DFT results

Compound; System; Theory; Remark; Segregation energy ΔE_seg from a bulk Ru substitutional site (negative if bound) [eV]
hcp Ru (21-31) twin boundary, Ni segregant; solute on the Ru site 1.3 Å away from the interface plane, boundary area of 0.93 nm² per solute atom; r²SCAN; this method missed its lab check; -0.55